Simulation summary

At the DFT-r2SCAN level, RuLa3Ca (P1) shows a ⟨V_Bader⟩(Ca) of 23.3 Å^3, a ⟨V_Bader⟩(La) of 40.6 Å^3 and a ⟨V_Bader⟩(Ru) of 33.2 Å^3.